r2SCAN+rVV10 gives a surface O atom (bonded to Si, and to Hf of the adsorbate; 0.5 Å below the adsorbate-free surface's top heavy atom; one of 3 alike) beside the adsorbed product of the step O-H* + (O)2Hf(C5H5)(NMe2)* → (O)3Hf(C5H5)* + HNMe2 (earlier: HfCp(NMe2)3 binds at O-H and loses NMe2 as HNMe2, then the grafted group loses NMe2 as HNMe2 to another O-H) on non-crystalline SiO$_2$ carrying 4.1 OH per nm² of surface (coverage 0.69 per nm²) (remark: one small patch, and a learned potential made the glass; the surface is metastable, as it has a lower form; the product may have lower forms) a bond distance R(O–Si) of 1.61 Å and an O(surface)-Hf(adsorbate) bond distance of 1.98 Å.
PBE0-D3(BJ)//ωB97X-D3(BJ) gives gaseous NiMe (name: methylnickel) (remark: not checked against measurements; a ground state's spin is unsure) an AEA of 0.47 eV and an anion vertical detachment energy of 0.52 eV.
harmonic transition-state theory on RPBE//rev-vdW-DF2 predicts that the reaction AlH(CH3)* → Al(CH3)* + H* on Al-terminated RuAl(100) has a log₁₀ of the forward rate constant k$_f$ (s⁻¹) at 200 °C of 2.3, a log₁₀ of the forward rate constant k$_f$ (s⁻¹) at 300 °C of 4.1, a log₁₀ of the forward rate constant k$_f$ (s⁻¹) at 400 °C of 5.4 and a log10 of the reverse rate constant in s⁻¹ at 300 °C, per site at unit coverages of 9.8.
LAK gives ZrBi (Cmcm, no. 63) (r2SCAN structure, axes a < b < c) a ballistic conductance per unit area across the (001) plane of 0.275 ×10¹⁵ S/m², a ballistic conductance per unit area across the (100) plane of 0.248 ×10¹⁵ S/m², a ballistic conductance per unit area across the (010) plane of 0.206 ×10¹⁵ S/m², a ballistic conductance per unit area across the (110) plane of 0.243 ×10¹⁵ S/m², a ballistic conductance per unit area across the (101) plane of 0.250 ×10¹⁵ S/m² and a ballistic conductance per unit area across the (011) plane of 0.238 ×10¹⁵ S/m².
DFT (LDA) predicts that (In, Nb) co-doped monoclinic HfO$_2$ (P21/c) with 3.12% In and 3.12% Nb on the cation sites (stress-free, one quasi-random Hf30InNbO64 cell) (remark: not checked against measurements) has an average ion-clamped dielectric constant ε$_∞$ of 5.05.
transition-state theory on optB88-vdW//r2SCAN+rVV10 gives the reaction O-H* + HfCp(NMe2)3 → O-Hf(C5H5)(NMe2)2* + HNMe2 (HfCp(NMe2)3 = (cyclopentadienyl)tris(dimethylamido)hafnium) at a full inhibitor layer of benzenethiol (bound by PhSH + OH* → C6H5S* + H2O; 4.2 per nm²) on non-crystalline HfO$_2$ with 6.7 surface OH groups per square nanometer (1.19 nm² cell, gas at 10 Pa) (remark: not checked against measurements; a higher saddle may lie on the way; a surface atom is drawn up, over an unknown barrier; an unconfirmed saddle; one patch of a glass that a learned potential made; the separated products may be too high; with estimated vibrations) a log10 of the net rate per site in s⁻¹ at 150 °C, for this reaction in the absence of competing ones of -33.6, a log10 of the net rate per site in s⁻¹ at 250 °C, for this reaction in the absence of competing ones of -28.6 and a log10 of the net rate per site in s⁻¹ at 350 °C, for this reaction in the absence of competing ones of -25.1.
LAK + Landauer transport predicts that nitrogen at a coherent Σ3 (111)[1$\bar{1}$0] twin boundary in face-centered cubic copper (interstitial, 1.51 solute atoms per nm²) (remark: the same calculation in r2SCAN missed its lab check on pure metals' clean boundaries; may not be converged) has a segregation-induced change in GB specific resistance of 0.241 fΩ m², an area-specific resistance of 0.267 fΩ m², a mean electron reflection probability of 22.9 % and a Landauer G/A of 0.8589 ×10¹⁵ S/m².
DFT-r2SCAN predicts that a substitutional nitrogen impurity (N_O) in amorphous In-Ga-Zn-O of composition In:Ga:Zn = 2:1:2 (at an O site originally bonded to Ga at 1.90 Å, In at 2.04 Å, In at 2.11 Å, Fermi level at the conduction band minimum, against ½N2 and ½O2) (remark: a learned potential made the glass; not checked against measurements, and a related check on crystals missed; one site in one model) has an energy of formation for charge state +1 of 5.34 eV and an energy of formation for charge state -1 of 3.83 eV.
HSE06 on r2SCAN+rVV10 geometries predicts that Y-doped layered hexagonal Al$_{0.75}$Sc$_{0.25}$N (16.7% of cation sites, layers held flat) (clamped to the wurtzite phase's (0001) plane at +3% biaxial strain, one quasi-random Al28Sc12Y8N48 cell) (remark: not checked against measurements) has a VBM relative to the wurtzite film's VBM (anion-aligned) of 0.81 eV and a lowest unoccupied level with respect to that of the wurtzite film, using the anions for alignment of -0.41 eV.
transition-state theory on HSE06-D3(BJ)//r2SCAN+rVV10 gives the reaction [C2H3O2]* + Mo(MeCp)(CO)2(NO) → [C2H3O2]Mo(MeCp)(CO)(NO)* + CO (Mo(MeCp)(CO)2(NO) = dicarbonyl(methylcyclopentadienyl)(nitrosyl)molybdenum) at a full inhibitor layer of acetic acid (bound by AcOH + NH2* → C2H3O2* + NH3; 4.3 per nm²), less one molecule per cell, on amorphous Si$_3$N$_4$ with surface densities of 4.3 NH$_2$ and 4.3 NH per nm² (1.16 nm² cell, gas at 10 Pa) (remark: not checked against measurements; its edge-sharing tetrahedra may be unusually reactive; one patch of a glass that a learned potential made; the slab has a lower form; with estimated vibrations) a log10 of the net rate per site in s⁻¹ at 150 °C, for this reaction in the absence of competing ones of -12.4, a log10 of the net rate per site in s⁻¹ at 250 °C, for this reaction in the absence of competing ones of -10.2 and a log10 of the net rate per site in s⁻¹ at 350 °C, for this reaction in the absence of competing ones of -8.7.
rev-vdW-DF2 predicts that the reaction SiCl2CH3* → CH3* + SiCl2* on Ru(0001) (remark: this method missed its lab check) has a barrier height from the adsorbed reactant to the transition state of 0.72 eV.
r2SCAN-D4//ωB97X-D3(BJ) gives the gas-phase dissociative ionization e⁻ + W(CO)(NO) → W(NO) + CO⁺ + 2 e⁻ (remark: not checked against measurements; a ground state's spin is unsure) a thermodynamic threshold (T = 0 K) of 15.78 eV.